DFT results

[HSE06 on r2SCAN geometries] a-InGaZnO4 (low density, 5.24 g/cc), O atom (bonded to 1 Ga and 2 Zn; 2.99 Å from the defect) at an O vacancy holding one H (charge +1; as H on metal; the missing O was bonded to 2 Ga and 1 Zn; nearest metals Ga at 1.7 Å, Ga at 1.8 Å, Zn at 3.4 Å, Ga at 3.9 Å and In at 3.9 Å) (remark: such values missed their lab check; a learned potential made the glass): C_Q(¹⁷O) = 4.76 MHz